Calculated properties

a free-standing (100) film of 6 cation layers cut from antipolar orthorhombic (Pbca) HfO2, indexed on a 10.0 × 5.2 × 5.0 Å cell, with 1 H2O taken up on each face per 26 Å² cell by LDA on r2SCAN+rVV10 geometries (remark: the same calculation in r2SCAN+rVV10 missed its lab check) → surface energy (mean of both faces, relative to the crystal and free H2O at 0 K) 0.76 J/m2, energy change from the bare film (per H2O taken up, negative if favorable) -2.315 eV
substrate-free Hf0.5Zr0.5O2 film 3 cation layers thick, cut parallel to the (211) plane of the antipolar Pbca crystal, 10.0 x 5.2 x 5.1 Å reference cell for hkl, interleaved Hf and Zr planes, uncovered surfaces by PBEsol on r2SCAN+rVV10 geometries (remark: not checked against measurements) → surface energy (mean of both faces) 1.25 J/m2, energy relative to the bulk monoclinic (P21/c) phase 626.1 meV per cation, energy of the crystal that it was cut from relative to the bulk monoclinic (P21/c) phase 40.9 meV per cation, magnitude of the difference between its faces' vacuum levels 0.01 eV